Calculated properties

| formula | symmetry | case | experiment | theory | remark | theoretical electronic band gap [eV] |
|---|---|---|---|---|---|---|
| monoclinic CsTiO6I | C2, No. 5 | - | - | r²SCAN | - | 2.52 |
| TaMn | - | (110) film, about 13 Å thick | - | HSE12 | - | 0.00 |
| rhombohedral La3Mn2Sb3O14 | R-3m, No. 166 | - | - | HSE06 | - | 2.26 |
| Be2GeSiAs4 | I-4 | - | - | SCAN0 | - | 2.04 |
| orthorhombic FrLi2As | Pmmn, No. 59 | - | - | r2SCAN+D3(BJ)+SOC | - | 0.82 |
| (11-20) rhombohedral Ba2Pd6GaAs surface | R-3m, No. 166 | 9.9 Å thick | - | HSE06 | - | 0.00 |
| (001) orthorhombic TiNb2Ge6 surface | C222, No. 21 | 6.8 Å thick | - | HISS | - | 0.00 |
| trigonal FeIr2 | P-3m1, No. 164 | - | - | PBEsol+DMFT | - | 0.00 |
| (010) monoclinic AgGa2Al3 surface | C2/m, No. 12 | 13.0 Å thick | - | PBEsol | - | 0.00 |
| Sc3Se2S | Immm | (100) surface, 9.4 Å film | - | PBEsol | - | 0.00 |
| trigonal Pb2SnS2Te | P-3m1, No. 164 | - | - | HSE06 | - | 0.60 |
| trigonal B3P2As | P3m1, No. 156 | - | - | SCAN+rVV10 | - | 1.31 |
| (110) cubic AgAuPdSn surface | F-43m, No. 216 | 18.4 Å thick | - | HISS | - | 0.00 |
| monoclinic NpSeO5 | P21/m, No. 11 | sheet, 1-layer | - | HSE06+D3(BJ) | doubtful | 3.40 |
| La2PdAl6 | - | (10-10) film, film thickness ~10 Å, plane indexed on the ordered lattice | - | MS0 | - | 0.00 |
| NaInP | P-1 | - | - | HSE06 | - | 0.99 |
| AgSn4Se5 | I4/m | (110) surface, 13.0 Å film | - | BLYP | - | 0.00 |
| 1T-TiS2 | P-3m1 | - | band gap 0.2 eV (approximate, degenerate semiconductor) | LDA (VWN) | - | 0.00 |
| ZrSSe | Pnma | (010) surface, 7.7 Å film | ZrSSe (P-3m1): band gap 1.46 eV (single crystal, n-type, approximate) | TASK | - | 1.62 |
| monoclinic K2SCl6 | C2/m, No. 12 | - | - | r²SCAN | - | 2.18 |
| monoclinic Mg4Pt2PdZn | C2/m, No. 12 | - | - | HSE06 | - | 0.00 |
| (100) tetragonal AgCuHgSiS4 surface | I-4, No. 82 | 8.3 Å thick | - | r²SCAN | doubtful: the gap is so narrow that the bands may be crossed or inverted | 0.07 |
| hexagonal Ta4Nb3 | P6/mmm, No. 191 | - | - | rev-vdW-DF2 | - | 0.00 |
| (010) monoclinic CsHgBrI2 surface | P21/m, No. 11 | 16.8 Å thick | - | r²SCAN | - | 2.53 |